r2SCAN+rVV10 run on α-cristobalite SiO₂(101) with a single-silanol density of 4.9 nm⁻², band of the bend of OH bonded to Hf and Si (mixed with the Si-O stretch of OH bonded to Si; bend of OH bonded to Si; the higher in wavenumber of 2 such; 2 modes per cell) at the reacting site before the step Hf-O-H* + SiH(NMe2)3 → Hf-O-SiH(NMe2)2* + HNMe2 (earlier: HfCl4 binds at O-H and loses Cl as HCl, then H2O replaces the grafted group's Cl with OH, releasing HCl (three times)), computational cell 1.6 nm² in area (remark: not checked against measurements) finished: infrared intensity per cell for polarization perpendicular to the surface = 17 km/mol